DFT results

We ran DFT-r2SCAN on Ti2OsPdSb2 [I-42d] and found that its mean electron effective mass is 1.50 electron masses.
When CaNiCoO(PO4)2 [Pm] is calculated with r2SCAN+U, the mean electron effective mass is 4.10 electron masses.
We ran DFT-r2SCAN on YBiO4 [P21/c] and found that its mean electron effective mass is 0.47 electron masses.
When NaYSi2O6 [C2/c] is calculated with DFT-r2SCAN, the mean electron effective mass is 0.50 electron masses.
We ran DFT-r2SCAN on rubidium tetrafluoroborate [Cmcm] and found that its mean electron effective mass is 0.64 electron masses.
We ran r2SCAN+rVV10 on Al2Si4O10(O2) [P-1] and found that its mean electron effective mass is 11.00 electron masses.
We ran r2SCAN+rVV10 on gallium(I) tetrachloroaluminate [Pnna] and found that its mean electron effective mass is 1.30 electron masses.
When K2AgNbS4 [Fddd] is calculated with r2SCAN+rVV10, the mean electron effective mass is 2.60 electron masses.
We ran r2SCAN+rVV10 on AcTeI [Pmmn] and found that its mean electron effective mass is 0.63 electron masses.
We ran r2SCAN+rVV10 on CsCaTmBr6 [P312] and found that its mean electron effective mass is 3.60 electron masses.
We ran r2SCAN+rVV10 on HfSe4Br2Cl4 [P-1] and found that its mean electron effective mass is 6.10 electron masses.
We ran r2SCAN+U on Na2Fe3F8 [C2/m] and found that its mean electron effective mass is 0.57 electron masses.
We ran r2SCAN+rVV10 on SmYGeI2 [P3m1] and found that its mean electron effective mass is 0.33 electron masses.
When Na6BrCl5 [C2/m] is calculated with DFT-r2SCAN, the mean electron effective mass is 0.40 electron masses.
We ran r2SCAN+rVV10 on C7H8O5 [C2/c] and found that its mean electron effective mass is 6.00 electron masses.
When Cs2LiCrI6 [P-3m1] is calculated with r2SCAN+U+rVV10, the mean electron effective mass is 2.40 electron masses.
When CdCl2-type cobalt chloride [R-3m] is calculated with r2SCAN+U+rVV10, the mean electron effective mass is 16.00 electron masses.
We ran r2SCAN+U on Co3O2F4 [P21/c] and found that its mean electron effective mass is 17.00 electron masses.
When C18H20O8P2Pb [C2] is calculated with r2SCAN+rVV10, the mean electron effective mass is 4.30 electron masses.
We ran r2SCAN+U on FeHfTaO6 [P42nm] and found that its mean electron effective mass is 13.00 electron masses.
We ran DFT-r2SCAN on RbCr5S8 [C2/m] and found that its mean electron effective mass is 1.40 electron masses.
We ran r2SCAN+U+rVV10 on Mn3GeBr8 [R-3m] and found that its mean electron effective mass is 1.60 electron masses.
We ran DFT-r2SCAN on YAgOS [R-3m] and found that its mean electron effective mass is 0.49 electron masses.
When Ba3InRuIrO9 [P63mc] is calculated with DFT-r2SCAN, the mean electron effective mass is 27.00 electron masses.